DFT results

ZnGeCl6 [C2, #5], atomically thin sheet, 2-layer by PBEsol+D3(BJ) -> computed bandgap energy 2.56 eV
Ga2NP [R3m, #160], point defect S_{N}, 1 in every 7 substituted by MACE-MPA-0 (machine-learned potential) -> substitutional energy -1.19 eV
Ge5Si9 [R3m, #160], point defect Bi_{Ge} (site 3 of 5), x_Bi = 20% by AM05 (remark: doubtful) -> net spin magnetization integrated over the cell 0.266 μ_B, largest on-site spin moment 0.104 μ_B
SnGeSeTe [Pmc21], sheet, 3 layers by HSE06@PBE (remark: doubtful) -> CBM depth below vacuum 3.44 eV
TiSiC2 (10-10) [P63mc, #186], 13.8 Å thick by AM05 (remark: doubtful: it includes the strain energy of another functional's geometry) -> surface energy 1.75 J m-2
zirconium hafnium oxide ZrHf3O8 [Cmmm, #65], (100)-oriented surface, 3.4 Å thick by GGA-PBEsol -> surface energy 2.11 J m-2
Li-Mg compound Li4Mg [C2/m, #12] by SevenNet-0 (machine-learned potential) -> B_0 18 GPa
CuPt-ordered Ga2PAs [R3m], neutral As-on-P antisite, 28-atom cell, from the pure elements by WC (remark: doubtful: it includes the strain energy of another functional's geometry) -> E_form 0.03 eV
sodium aluminum germanide NaAlGe [P4/nmm, #129], (100)-oriented surface, 10.5 Å thick by PET-OMat-S (machine-learned potential) -> surface energy 0.55 J m-2
Sr4MgZnB4O12 [C2/m, #12] by GGA-PBE -> m_e* 0.50 m0
tin lead telluride SnPbTe2 [P4/nmm, #129], point defect Pb_{Te}^{×} (next to 5 Pb and 1 Sn), supercell of 32 atoms by GGA-PBEsol (remark: doubtful) -> net spin magnetization integrated over the cell 0.305 μ_B, largest on-site spin moment 0.037 μ_B
Zr2NbCN2 [Imm2, #44], point defect O_{N} (site 2 of 2), 1 in every 10 substituted by r²SCAN -> unit-cell edge length a 3.232 angstrom, length of lattice vector b 4.575 angstrom, c-axis length 9.679 angstrom, average of the 6 shortest interatomic distances from the doping site 2.368 angstrom, relative change in mean atomic volume 0.198 %